GFN1-xTB (tight binding) predicts that ordered Sn0.5Ge0.2Si0.3 in R3m, No. 160 (remark: without LO-TO splitting) has a top optical phonon of 361 cm⁻¹.

DFT-r2SCAN predicts that LaYNb4Ru6 intermetallic in I4/mmm, No. 139 has a density of states within about 0.4 eV of the Fermi level of 0.640 states/eV per atom, a highest zone-centre vibration of the computed cell of 260.4 cm⁻¹ and an energy of mixing from YNb2Ru3 and LaNb2Ru3 in the P4/mmm structure of 17.45 meV/atom.